Computed values

Task: estimate the DFT (r2SCAN) result for monoclinic ReN<sub>2</sub> (rhenium dinitride) (space group #14).
Answer: bulk modulus B 408 GPa